Computed values

clean TiN(100), reaction [C4H7O]* + Mo(PhEt)2 → [C4H7O]Mo(PhEt)* + PhEt (Mo(PhEt)2 = bis(ethylbenzene)molybdenum) at a full inhibitor layer of butanal (bound by butanal → C4H7O* + ½ H2; 5.6 per nm²), 1.78 nm² surface unit cell / rev-vdW-DF2//r2SCAN+rVV10 (remark: not checked against measurements; its electronic state is in doubt) / ΔE_r for forming the adsorbed products from the non-interacting reactants 2.58 eV
HCO(ads) → CO(ads) + H(ads) on the Ru(101̄5) surface / r2SCAN+rVV10//rev-vdW-DF2 (remark: not checked against measurements) / reaction energy for separately adsorbed reactants and products -0.74 eV
Si₀.₅Ge₀.₅(001) 2×1 surface with spectator H adatoms away from the reaction site, its in-plane lattice fixed to that of Si (−2.0% strain), reaction Cl* + H* → HCl(g) (recombinative desorption) at neighbouring atoms of two dimers in one row (Ge-Cl and Ge-H), surface cell area 2.36 nm² / RPBE//r2SCAN+rVV10 (remark: not checked against measurements; a state with two lone dangling bonds may have a lower, spin-polarized form; one random arrangement of the alloy) / reaction energy with products at infinite separation 1.96 eV / surface reaction energy excluding product desorption 2.00 eV / energy of desorption of the gaseous product -0.04 eV
CH₃CCHC(CH₂)O(ads) → CH₃CCHC(CH)O(ads) + H(ads) on the Mo(321) surface / rev-vdW-DF2 (remark: not checked against measurements) / reaction energy for separately adsorbed reactants and products -0.41 eV
clean (101̄0) surface of AlN, reaction H2O(g) → OH* + H* (dissociative adsorption; OH goes to the Al atom and H to the N atom) at two bonded surface atoms (bare Al and bare N), surface cell area 1.23 nm² / r2SCAN+rVV10 (remark: not checked against measurements) / ΔE_rxn from the separated reactants to the product -3.19 eV
formation of surface-bound Al(CH₃) and acac fragments from Al(acac)(CH₃) adsorbed on the Al/Rh-terminated (110) facet of RhAl, acac: acetylacetonate / RPBE//rev-vdW-DF2 (remark: this method puts whole depositions too far uphill) / reaction energy for separately adsorbed reactants and products 0.60 eV
otherwise clean Si(001)-2x1 strained in plane by −1.5%, reaction SiH2* → SiH* + H* (decomposition of an adsorbed fragment; the group's H moves to a surface Si atom that is bonded to its site) bridging neighbouring atoms of two dimers in one row (Si and Si), surface cell area 2.29 nm² / rev-vdW-DF2//r2SCAN+rVV10 (remark: not checked against measurements) / ΔE_r (product at best site found) -0.55 eV
SiH₂N(CH₃)₂* → SiHN(CH₃)₂* + H* on the Si-terminated TaSi₂(101̄2) surface / r2SCAN+rVV10//rev-vdW-DF2 (remark: not checked against measurements) / reaction energy for separately adsorbed reactants and products -0.08 eV